Calculated properties

Q: What does r2SCAN meta-GGA give for the (311) surface of TiNiZn2 (space group Fm-3m) (no spin) (remark: perhaps lowered by a distortion)?
A: The surface energy per unit area is 1.63 J/m².

Q: What does r2SCAN meta-GGA give for Cu₄CdZnO₈ (space group I4̄m2)?
A: The κ_L along a at 300 K (BTE, r2SCAN) is 17.95 W/(m·K), the lattice thermal conductivity along the b axis at 300 K (BTE, r2SCAN) is 17.95 W/(m·K), the κ_ph ∥ c (300 K, BTE, r2SCAN) is 1.11 W/(m·K), the phonon mean free path at 50% cumulative lattice thermal conductivity at 300 K (BTE, r2SCAN) is 25.0 nm, the isotopically pure average lattice thermal conductivity at 300 K (r2SCAN, BTE) is 12.64 W/(m·K) and the 4ph scattering rate Γ_4ph normalised by the total rate for heat-carrying modes at 300 K (BTE with r2SCAN force constants) is 7.8 %.

Task: estimate the r2SCAN+U result for Rb3NbO4 (space group Pnma) (no spin).
Answer: average volume per atom 21.7 Å³/atom

Task: estimate the r2SCAN+rVV10 result for Ba₂PdF₆ (space group Cmce).
Answer: total magnetic moment per atom 0.00 Bohr magnetons per atom

Task: estimate the r2SCAN meta-GGA result for Gd3InO6 (space group R-3) (remark: without scattering by spins).
Answer: κ_L along a at 300 K (BTE, r2SCAN) 11.11 W/(m·K), lattice thermal conductivity along the b axis at 300 K (BTE, r2SCAN) 11.11 W/(m·K), κ_ph ∥ c (300 K, BTE, r2SCAN) 9.68 W/(m·K), isotopically pure average lattice thermal conductivity at 300 K (r2SCAN, BTE) 10.70 W/(m·K) and phonon thermal conductivity κ_ph in the direction where it is highest, from the Boltzmann equation with r2SCAN at 300 K 11.11 W/(m·K)

Task: estimate the r2SCAN meta-GGA result for PtAlO2 (space group R-3m).
Answer: average volume per atom 10.4 Å³/atom

Task: estimate the r2SCAN+rVV10 result for AgAuSb2Te2 (space group Cc) (temperature: 300).
Answer: κ_ph ∥ c (300 K, BTE, r2SCAN) 1.74 W/(m·K)

Task: estimate the r2SCAN+U result for a (3 0 1)-oriented surface of HoCrO₃ (space group Pnma) (remark: may be polar).
Answer: surface energy per unit area 1.96 J/m²

Q: What does GGA-PBEsol give for MgPt2Al4 (space group R-3m)?
A: The total magnetic moment per atom is 0.00 Bohr magnetons per atom.

Task: estimate the r2SCAN+U result for a (011̄2)-oriented surface of FeAlO₃ (space group R3c).
Answer: surface energy per unit area 1.57 J/m²

Q: What does r2SCAN meta-GGA give for Pb₂Bi₂O₇ (space group Cc)?
A: The E_form is -1.07 eV per atom.

Q: What does r2SCAN meta-GGA give for a (1 0 0)-oriented surface of BaLa₂O₄ (space group Fd3̄m) (remark: may be polar)?
A: The surface energy per unit area is 1.04 J/m².